First-principles data

With r2SCAN+rVV10, we obtain for Rb3LaPu2S6 (space group C2/m) a hole mass (at 2° from a) of 5.1 m_e and a hole mass (along b) of 14 m_e.

Calculations on Ca3Mn2O7 (space group Cmcm) with r2SCAN+U yield a gap slope with pressure of 24.6 meV/GPa, a calculated gap slope with log volume of -4.12 eV, a calculated least direct gap slope with log volume of -4.12 eV, a log moment slope with log volume of 0.45 and a hydrostatic bulk modulus of 167 GPa.